DFT results

Formula	System	Functional	Remark	Filled KS defect level referenced to the conduction-band minimum, charge -1 [eV]
substitutional H on an O site in amorphous indium tin oxide (In/Sn = 1/1)	averaged over sites	r2SCAN meta-GGA	a learned potential made the glass; not checked against measurements; leaves out levels buried in the valence band, so may be too shallow; some of its traps are shallow in r2SCAN, and may ionise in a larger cell	-0.01